First-principles data

DFT (PBEsol) predicts that tetragonal FeO6Sr2Ta (P4/mmm) has a magnetic moment of 0.37 Bohr magnetons per atom.

WC predicts that C15 LaOs2 (Fd-3m) has a density of states N(E) averaged over approximately EF ± 0.2 eV of 1.283 states/eV per atom.

DFT-LDA predicts that monoclinic GeNi (C2/m) (+1.5% biaxial strain in the (001) plane, other dimensions held) has a computed bandgap of 0.00 eV.

HSE06 hybrid DFT gives orthorhombic ordered Zr0.5Ti0.5MoSi (Pmn21) (on the lattice of HfZrMo2Si2) a computed bandgap of 0.00 eV.